{"compound": "hydroxylated m-HfO2(001) slab with 7.6 bridge-bonded OH per nm² of surface", "system": "O atom (bonded to H and O; accepting an H bond from O, donating an H bond to O) of intact adsorbed H2O2, adsorption density 0.95 nm⁻²", "method": "r²SCAN on r²SCAN+rVV10 geometries", "remark": "less sure, as electrons probably drifted into a level that the hole pulls down", "Bader charge on O in the core-hole state, including the charge of the hole [e]": -0.37, "change in adsorbate Bader electron population from the ground state to the core-hole state (overestimates electron transfer)": 0.42}